Computed values

Pca21-phase ZrO2 doped with 6.25% Al and 3.12% Si (cation-site basis) and containing 1.56% compensating O vacancies (O-site basis), stress-free, one quasi-random Zr29Al2SiO63 cell, lowest unconstrained path found for polarization reversal in 32 formula units; HSE06 on r2SCAN+rVV10 geometries (remark: not checked against measurements; the polar phase is strongly distorted); barrier height for polarization switching 82.5 meV per formula unit
polar orthorhombic (Pca21) HfO2 with Al on 6.25% of the cation sites and Ta on 6.25% of the cation sites, (001) film at 0% biaxial strain, one quasi-random Hf28Al2Ta2O64 cell, uniform polarization reversal through the tetragonal structure; HSE06 on r2SCAN+rVV10 geometries (remark: not checked against measurements; the tetragonal structure is distorted); barrier height for polarization switching 48.9 meV per formula unit